First-principles data

With SevenNet-0 (machine-learned potential), we obtain for YbPdPt<sub>4</sub> (space group Cmmm, #65) (remark: doubtful: the cell and its end members may not have kept one structure) an alloy formation enthalpy from the P6/mmm parent compounds YbPt<sub>5</sub> and YbPd<sub>5</sub> of 1.641 meV/atom. With PBEsol, we obtain for YbPd<sub>3</sub>Pt<sub>2</sub> (space group Cmmm, #65) (remark: doubtful: the cell and its end members may not have kept one structure) an alloy formation enthalpy from the P6/mmm parent compounds YbPt<sub>5</sub> and YbPd<sub>5</sub> of -29.77 meV/atom.